Computed values

a near-interfacial silicon vacancy in a SiO2/Si0.75Ge0.25 heterostructure ((001) orientation, Si0.75Ge0.25 strained in plane to match silicon) (4.8 Å into Si0.75Ge0.25 from interface no. 2, site having 1 Ge and 3 Si atoms as bonding partners) was studied in r2SCAN (remark: one site in one model; a nearby site is lower; a lower state of another sort isn't counted; the same calculation in HSE06 missed its lab check), where its ε(0/-1) − E_VBM, Si0.75Ge0.25 equals 0.29 eV.